Computed values

| crystal | system | method | remark | minimum log10 ratio of the uptake rate on Cu(111) to that on SiOCH at 150 °C | minimum log10 ratio of the uptake rate on Cu(111) to that on SiOCH at 250 °C | minimum log10 ratio of the uptake rate on Cu(111) to that on SiOCH at 350 °C | upper bound for the uptake rate on Cu(111) relative to that on SiOCH, as log10, at 150 °C | upper bound for the uptake rate on Cu(111) relative to that on SiOCH, as log10, at 250 °C | upper bound for the uptake rate on Cu(111) relative to that on SiOCH, as log10, at 350 °C |
|---|---|---|---|---|---|---|---|---|---|
| bare Cu(111) versus methylated amorphous SiO₂ (SiOCH model) with 2.8 Si-CH₃ per nm² and 1.4 OH per nm² | initial uptake of bis(ethylcyclopentadienyl)ruthenium after the inhibitor pyridine (100 Pa; a full layer wherever it stays), under 10 Pa of precursor | transition-state theory on optB88-vdW//r2SCAN+rVV10 (no better than guessing on published processes) | r2SCAN+rVV10 missed its lab check on sticking probabilities; first steps on ideal surfaces, not a film's selectivity; one patch of a glass that a learned potential made; the limits are for a further step that takes 1 s or no time; the slab may have a lower form; this approach missed its lab check on selectivity; uptake on Cu(111) is rough; uptake on SiOCH may be too high | 9.4 | 9.8 | 7.6 | 18.1 | 13.2 | 10.4 |